3C-SiC, point defect Li_C, charge +1, 2 unpaired electrons, Li relaxed off the site, like an interstitial beside a vacancy, no free-carrier scattering, 1e20 defects/cm³ | r2SCAN + T-matrix and Boltzmann transport (remark: this method missed its lab check on dopants that give free carriers; leaves out scattering by the defect's spin or reorientation; may not be converged in the phonon mesh; rough, as a distortion around the defect is nearly unstable) | κL (300 K, defect mass perturbation only): 498 W m-1 K-1
interstitial O near the a-HfO₂/a-In₂O₃ interface, 6.9 Å into the amorphous In2O3 from interface 1, bonded to 2 O at charge +2, bonded to 4 In at charge -2 | r²SCAN (remark: one site in one model; the glass itself may hold the carrier; its depth differs with its charge; the same calculation in HSE06 missed its lab check) | (+2/0) charge transition level above the a-In₂O₃ VBM: 0.58 eV | (0/-2) charge transition level above the a-In₂O₃ VBM: 1.04 eV
Ga-doped anatase TiO₂ with 2 Ga substituting for Ti and 1 oxygen vacancy per 24 formula units, lowest arrangement found, stress-free, space group Pm, the ideal anatase cell's axes a ≤ b | PBEsol on r2SCAN+rVV10 geometries (remark: this method missed its lab check) | ion-clamped dielectric constant in the a direction: 6.48 | high-frequency dielectric constant along b: 6.26 | optical-frequency dielectric constant for E ∥ c: 5.99
wurtzite GaN (P6₃mc, No. 186), Hᵢ–S_N complex, net spin 1 μB at charge +1 and 0 μB at charge 0, in a metastable form at charge +1 | HISS (remark: one charge is never the lowest (negative U); the pair isn't bound at some charges) | generalized coordinate change ΔQ, charge states +1/0: 1.95 amu^½ Å | maximum atomic displacement between charge states +1 and 0: 0.25 Å
alpha-Al2O3 (R-3c), interstitial Fe, net spin 0 μB at charge +2 and 1 μB at charge +1, in a metastable form at charge +1 | r²SCAN (remark: the spin is unsure; a lower electronic state was found; such values missed their lab check) | relaxation energy in charge state +2, from the equilibrium geometry of charge state +1: 1.56 eV | Huang–Rhys factor in charge state +2, starting from the geometry of charge state +1: 19 | ħΩ (charge +2, +2/+1 configuration coordinate): 76 meV | relaxation energy in charge state +1, from the equilibrium geometry of charge state +2: 1.59 eV | Huang–Rhys factor in charge state +1, starting from the geometry of charge state +2: 20 | ħΩ (charge +1, +2/+1 configuration coordinate): 74 meV
otherwise clean GaSb(110), reaction H* + H* → H2(g) (recombinative desorption) at two top atoms that face each other across a trough (Ga-H and Sb-H), 1.58 nm² cell | transition-state theory on RPBE//r2SCAN+rVV10 (remark: r2SCAN+rVV10 missed its lab check on barriers) | log10(k/s⁻¹) at 400 °C: 9.3 | log10(k/s⁻¹) at 550 °C: 10.0 | log10(k/s⁻¹) at 700 °C: 10.5
rutile TiO₂ codoped with 2 Y_Ti and 1 Mo_Ti per 16 f.u., lowest arrangement found, stress-free, space group P1, the ideal rutile cell's axes a ≤ b | LDA (remark: not checked against measurements; the rutile cell is partly reconstructed; the rutile cell can't hold a distortion that may lower it; the cell is polar, so this may be a frozen ferroelectric's response; undoped rutile TiO2 comes out much too soft; includes local shifts around the defects) | ionic polarisation (point-charge model, formal valences): 8.1 μC/cm2
amorphous In-Zn oxide (In:Zn = 1:5), O atom (of a hydroxyl; neighbours Zn at 1.98 Å (which has 4 O), Zn at 2.00 Å (4 O), Zn at 2.13 Å (4 O); H at 0.968 Å; 0.97 Å from the defect) at interstitial H (charge +1; as a hydroxyl; nearest metals Zn at 2.5 Å, Zn at 2.5 Å, Zn at 2.6 Å, Zn at 2.7 Å and Zn at 2.8 Å), 1 eV broadening, energy scale calibrated to ZnO's measured peak | r2SCAN with half a core hole (remark: not checked against measurements; a learned potential made the glass; includes a lasting rearrangement of the glass) | σ_peak (O K-edge absorption, 1st of 3 peaks): 1.18 Mb | O K-edge XAS intensity at the top of peak 2 of 3 (as a cross section): 1.27 Mb | σ_abs at the 3rd of 3 O K-edge peaks: 0.65 Mb
pre-reactive complex in the gas-phase reaction of HfCl₄ with HN(CH₃)₂ forming Hf(N(CH₃)₂)Cl₃ and HCl, singlet | PBE0-D3(BJ)//ωB97X-D3(BJ) (remark: not checked against measurements) | enthalpy minus the summed enthalpies of the isolated reactants, all at 298 K: -106.6 kJ/mol
2H-AlN, Ti_Al–Ca_Al complex, charge +1, spin 1/2, about C1 symmetry, nucleus: N with 4 Al at 1.85 to 1.90 Å, 2.79 Å from the atom with the most spin | HSE06 | isotropic part of the nitrogen-14 hyperfine tensor: 3.37 MHz | ¹⁴N anisotropic hyperfine constant b (A∥ = a + 2b): 3.05 MHz | e²Qq/h (¹⁴N): 0.09 MHz | local spin population from Voronoi analysis: 0.052 electrons | s contribution to the site's PAW-sphere spin magnetisation: 0.002 electrons | atomic p spin population ρp (PAW sphere): 0.039 electrons
α-cristobalite SiO₂(101) surface with 4.9 single silanol groups per nm², adsorbed product of the step O-H* + Cu(acac)2 → O-Cu(acac)* + Hacac, coverage 0.61 per nm² | r2SCAN on r2SCAN+rVV10 geometries (remark: the product may have lower forms) | change in vacuum level on adsorption (after minus before): -0.78 eV
P-site vacancy close to the HfO₂/InP(001) interface (In-terminated substrate), 2.0 Å into the InP from interface 2, the lower cation-terminated (001) face of InP against HfO2, at a site bonded to 4 In, Fermi level at the VBM of InP, against black P | HSE06 (remark: one site in one model; not checked against measurements) | defect formation energy in charge state +3: 0.67 eV | defect formation energy in charge state +2: 1.30 eV | defect formation energy in charge state +1: 1.56 eV | defect formation energy in charge state -2: 5.71 eV
aqueous cleavage of the Si-Si bond of Si(NH2)3-SiH3 (a cluster model of silicon-rich nitride) by F⁻, 3 further explicit waters, etchant at 1 mol/L, associative path | ωB97M-V/C-PCM//B3LYP-D4 (remark: this method missed its lab check) | G(product complex) − G(separated reactants) at 25 °C: -65.7 kJ/mol
Si dangling bond (backed by two Si and one Ge) with B in place of the Si near the interface of SiO2 on Si0.5Ge0.5(001) strained to Si, 0.8 Å into the Si0.5Ge0.5 from interface 2 | r²SCAN (remark: one site in one model; not checked against measurements) | passivation reaction energy (negative if exothermic) exchanging atoms with α-rhombohedral B and Si (Fermi level at mid-gap of Si0.5Ge0.5): 0.66 eV
one H₂ molecule on free-standing monolayer 1H-MoS₂ with a hole of one ring (three Mo and three S columns) | HSE06-D3(BJ) on r2SCAN+rVV10 geometries (remark: r2SCAN+rVV10 missed its lab check on the few such cases measured; the empty sheet may be in a higher spin state; the molecule can also react with the sheet) | adsorption energy at the physisorption minimum (negative for binding): -0.070 eV
MgZn₇Se₈ (F-43m, No. 216), point defect Li_Zn, an ordered alloy, on the 4b site with 4 Se neighbours at a mean 2.47 Å, with the pure elements as reservoirs | r2SCAN with HSE06 band edges (remark: not checked against measurements) | defect formation enthalpy with the Fermi energy at midgap: -0.42 eV | most stable charge state with the Fermi level at midgap: -1 e
HfZrO4 (Pc), W on Hf's site next to Y on Hf's site, polar orthorhombic phase, Hf and Zr in alternate (001) planes, charge 0, spin 1/2, about C1 symmetry, nucleus: Y with 7 O at 2.15 to 2.36 Å, part of the defect, 3.8 Å from the atom with the most spin | HSE06 (remark: hardly checked against measurements for such a metal; the isotropic part lacks core polarization) | isotropic hyperfine constant a of yttrium-89: 0.00 MHz | ⁸⁹Y dipolar hyperfine coupling constant T (A∥ = A_iso + 2T): -0.06 MHz
zinc-blende GaP, point defect Os_Ga, charge 0, spin 1/2, about C3v symmetry, nucleus: Ga with 4 P at 2.36 to 2.40 Å, 3.82 Å from the atom with the most spin, mean of 6 alike | HSE06 | local spin population from Voronoi analysis: 0.004 electrons | s contribution to the site's PAW-sphere spin magnetisation: 0.001 electrons | atomic p spin population ρp (PAW sphere): 0.002 electrons
bare Ti(0001), surface Ti atom (bonded to 9 Ti, and to C and Co of the adsorbate; 0.2 Å above the adsorbate-free surface's top heavy atom) beside the adsorbed product of the step CoCp(CO)2 → Co(C5H5)(CO)* + CO*, coverage 0.84 per nm² | r2SCAN on r2SCAN+rVV10 geometries (remark: the product may have lower forms) | Q_Bader of Ti (ground state): 0.27 e | Bader charge on Ti in the core-hole state, including the charge of the hole: -0.31 e
excess Ir atom in non-crystalline MgAl₂O₄, Fermi level at mid-gap | r2SCAN+rVV10 on r2SCAN geometries (remark: not checked against measurements; a learned potential made the glass) | q of the most stable charge state: 1 e
amorphous Ga-Zn oxide (Ga:Zn = 2:1), O atom (neighbours Ga at 1.84 Å (which has 4 O), Ga at 1.84 Å (5 O), Zn at 2.05 Å (4 O)), defect-free, quenched sample 5 | r2SCAN ΔSCF (remark: not checked against measurements; a learned potential made the glass) | O 1s core-level binding energy shift relative to the O average in the defect-free film: 0.04 eV
m-HfO₂, W_Hf–Sn_Hf complex, charge 0, spin 1, about C1 symmetry, nucleus: W with 7 O at 2.02 to 2.19 Å, part of the defect and with the most spin | PBEsol on HSE06 geometries | local spin population from Voronoi analysis: 1.352 electrons
excess In atom in non-crystalline WO₃, charge +3, mean over cells' lowest sites | r²SCAN (remark: this method missed its lab check; a learned potential made the glass) | dNN of In: 2.06 Å
SiCl adsorbed on Si-terminated Mo3Si(110) precovered with 14.8 F per nm², 1.35 nm² cell | rev-vdW-DF2 (remark: this method missed its lab check on clean surfaces; the surface itself rearranges; the layer rearranges into a higher form than its reference, and a lower one may exist; the layer has a lower arrangement that the search missed; may include a further rebuilding of the surface; the clean surface was searched harder than the layer) | ΔE_ads relative to the clean surface (positive = weaker adsorption): 0.81 eV
bare (110)-oriented Mo, band of the rock of CH3 bonded to Si (mixed with the rock of CH3 bonded to Mo and Si; the higher in wavenumber of 2 such; one mode per cell) at the reacting site after the step SiHMe3 → SiMe3* + H*, 1.1 nm² cell | r2SCAN+rVV10 (remark: not checked against measurements; the product may have lower forms) | absolute IR intensity A per cell (E-field perpendicular to the surface): 0.0 km/mol
amorphous GeO2, one H2O molecule, at one cell's lowest site, centred 1.74 Å from the nearest atom of the undisturbed glass, closest contact H to O 1.75 Å, at rest | r2SCAN+rVV10 (remark: a learned potential made the glass) | rigid-host harmonic ω_max of the guest: 3710 1/cm | harmonic wavenumber ν̃ of the 2nd highest guest mode in a rigid glass matrix: 3300 1/cm | 3rd highest harmonic vibrational wavenumber of the guest in the rigid glass: 1590 1/cm | 4th highest harmonic eigenfrequency of the guest with the glass immobilised: 810 1/cm | 5th highest harmonic eigenfrequency of the guest with the glass immobilised: 630 1/cm | 6th highest harmonic eigenfrequency of the guest with the glass immobilised: 440 1/cm
c-BN, point defect Co_B, charge +1, spin 1/2, about Cs symmetry, nucleus: Co with 4 N at 1.74 to 1.75 Å, part of the defect and with the most spin | HSE06 (remark: transition-metal guests' couplings missed their lab check; the orbital term is left out, and may be large) | cobalt-59 hyperfine interaction tensor eigenvalue closest to zero: 0.95 MHz | ⁵⁹Co principal hyperfine coupling constant (second largest in magnitude): 138 MHz | ⁵⁹Co principal hyperfine coupling constant of largest magnitude: -351 MHz | cobalt-59 Fermi contact coupling due to core polarisation: -187 MHz
the reaction Ru(chd)(CO)3(g) + 1/3 O3(g) → Ru(s) + C6H6(g) + 3 CO(g) + H2O(g), chd: 1,3-cyclohexadiene | r2SCAN+rVV10//rev-vdW-DF2 (remark: this method missed its lab check, putting depositions too far uphill) | electronic contribution to the reaction energy: -0.19 eV | free energy of reaction, ΔGr, at 200 °C and a partial pressure of 1 bar for each gas: -2.92 eV | free energy of reaction, ΔGr, at 300 °C and a partial pressure of 1 bar for each gas: -3.44 eV | free energy of reaction, ΔGr, at 400 °C and a partial pressure of 1 bar for each gas: -3.96 eV
the aqueous oxidation of the Si-Si bond of SiH2-SiH2 in the ring SiH2(SiH2)4 (a cluster model of amorphous silicon) by H2O2, 3 further explicit waters, etchant at 1 mol/L, multistep oxidation | ωB97M-V/SMD//B3LYP-D4 (remark: this method missed its lab check) | Eel(reactant complex) − Eel(separated reactants): -28.6 kJ/mol | ΔE_elec of TS1 (Si–O formation, 2 H transfers) vs. separated reactants: 48.2 kJ/mol | electronic energy of INT (adduct) relative to infinitely separated reactants: 45.4 kJ/mol | relative electronic energy of TS2 (Si-O forming, Si-Si breaking, O-O breaking, H transfer) vs. separated reactants: 79.1 kJ/mol | product complex (PC) electronic energy relative to infinitely separated reactants: -525.3 kJ/mol
interstitial In near the interface of amorphous SiO₂ on amorphous InGaZnO₄ (model 2), 0.6 Å into the amorphous SiO2 from interface 1, bonded to 6 O at charge +3, bonded to 6 O at charge +1 | r²SCAN (remark: one site in one model; includes a wider rearrangement of the stack; not converged with the cell's size; the same calculation in HSE06 missed its lab check) | effective Hubbard correlation energy U of the defect at charge +2: -1.33 eV
Cl on O's site in amorphous In-Ga oxide (In:Ga = 1:1), at an O site originally bonded to Ga at 1.84 Å, Ga at 1.84 Å, In at 2.18 Å | HSE06 (relaxed in HSE06) (remark: a learned potential made the glass; not checked against measurements; one site in one model) | Fermi level, counted upwards from the conduction band minimum, at which the ion takes two electrons and parts into a neutral O vacancy and a distant ion (charge +1): 0.81 eV
amorphous In-Zn-O with In:Zn = 1:2, In atom (bonded to 7 O; to 6 O without the defect; 2.68 Å from the defect) at interstitial H (charge -1; as a hydroxyl; nearest metals Zn at 2.2 Å, Zn at 2.4 Å, Zn at 2.5 Å, In at 2.7 Å and In at 2.7 Å) | r²SCAN (remark: such values missed their lab check, which had only other elements; a learned potential made the glass; metals trap two of the electrons, and in HSE06 such forms are almost never as stable as charge +1; includes a lasting rearrangement of the glass) | ¹¹⁵In nuclear quadrupole coupling constant (C_Q): -144 MHz | electric field gradient asymmetry parameter: 0.44